Computed values

Crystal	Space group	Functional	μ_h (AMSET, 600 K) [cm²/(V s)]	Peak thermoelectric power factor (PF) for holes calculated with AMSET at 600 K [μW/(cm K²)]	AMSET thermopower at 600 K for 10¹⁹ cm⁻³ hole doping [μV/K]	Maximum p-type thermoelectric figure of merit at 600 K (assumed κ_L)	μ_h (AMSET, 600 K, second-best axis) [cm²/(V s)]	Inverse hole lifetime due to polar phonons in the impurity-free crystal at 600 K [per ps]
Li2HgSiTe4	I-42m	AMSET without the carriers' screening of phonons (r2SCAN's bands fitted to HSE06's, with spin-orbit coupling)	10	7.1	398	0.33	10	203.6